First-principles data

Crystal & Symmetry & Case & Theory & Remark & Result \\
\hline
Ta2NbB2 & P4/mbm & (310) surface & r2SCAN & - & work function 4.20 eV \\
InSn(112) surface & P4/mmm & - & r²SCAN+rVV10 & - & E_surf 0.54 J/m2 \\
AlO6V2Zr & R3 & - & r2SCAN & - & volume 10.4 A^3/atom \\
HgNiO2 & R-3m & - & r²SCAN+U & - & shear modulus of elasticity 27 GPa; Young's modulus E 75 GPa \\
Al2S4Sn & C2/c & - & HSE06 & - & magnetic moment 0.00 Bohr magnetons per atom \\
Cu2HfTa2WO11 & C2/c & - & r²SCAN+U & - & compression modulus 183 GPa \\
AgBeCdInTe4 & I-4 & - & r²SCAN, harmonic & - & lowest zone-center optical phonon frequency from r2SCAN (imaginary modes shown as negative) 43 cm^-1; highest q = 0 phonon frequency from the analytic part of the r2SCAN dynamical matrix 425 cm^-1; softest cell-doubling zone-boundary phonon in r2SCAN (imaginary frequencies given as negative) 30 cm^-1; largest-magnitude imaginary frequency in the r2SCAN phonon spectrum (shown as negative, 0 if none) 0 cm^-1; highest phonon frequency calculated with r²SCAN 433 cm^-1; average phonon frequency (r2SCAN) 139 cm^-1 \\
Mn3TaO8 & C2/m & - & HSE06 & - & maximum local magnetic moment 3.29 μB; μ_0M_s 0.00 T; energy of the lowest non-ferromagnetic order relative to the ferromagnetic state -4 meV per magnetic atom \\
Cs4Tl2Ti2O7 & P21/c & - & r2SCAN & - & calculated band gap Eg 3.16 eV \\
CoMn(110) surface & Pm-3m & - & r2SCAN & - & E_surf 2.44 J/m2 \\
NOY2 & I41/amd & - & r2SCAN & - & volume 14.2 A^3/atom \\
AsCuPScZn(01-11) surface & P3m1 & - & r2SCAN & - & E_surf 0.61 J/m2 \\
AlLaO5Sr2(111) surface & P21/c & - & r2SCAN & - & E_surf 1.07 J/m2 \\
InIrSc2 & Fm-3m & - & r²SCAN+rVV10 & - & volume 18.9 A^3/atom \\
Ba2SbBr & Fd-3m & (311) surface & r²SCAN+rVV10 & may be polar & E_surf 0.55 J/m2 \\
C5Mo3SiZr3 & R3m & - & linear response in PBEsol & - & electron-phonon coupling constant λ 0.90 \\
antiperovskite CuMn3N & Pm-3m & - & r2SCAN & - & formation energy from the elements -0.32 eV per atom \\
AgAl4InTe8 & C2 & - & r²SCAN+rVV10 & - & volume 31.9 A^3/atom \\
CsGaMgTe3 & Cmcm & - & optB86b-vdW & - & volume 34.6 A^3/atom \\
Mn4O13Sr7 & P21/c & - & Boltzmann equation in r²SCAN+U & without scattering by spins & ratio of maximum to minimum directional lattice thermal conductivity at 300 K from the Boltzmann transport equation with r2SCAN+U 1.34; smallest principal value of the r2SCAN+U lattice thermal conductivity tensor at 300 K 1.80 W m⁻¹ K⁻¹; Tr(κph)/3 at 300 K from the phonon Boltzmann equation at the r2SCAN+U level 2.05 W m⁻¹ K⁻¹ \\
O12Tb4Ti3 & P-1 & - & r2SCAN & - & formation energy from the elements -3.66 eV per atom \\
Tl6UO12 & R-3 & - & r2SCAN & - & volume 14.2 A^3/atom \\
CrNbO4 & P2/c & - & r²SCAN+U & - & magnetic moment 0.00 Bohr magnetons per atom \\
CuIrLi4 & P6/mmm & - & r2SCAN & - & mass density 6.05 g cm⁻³; atomization energy per atom 2.96 eV per atom; electronic density of states at the Fermi level N(EF) 0.232 per eV per atom \\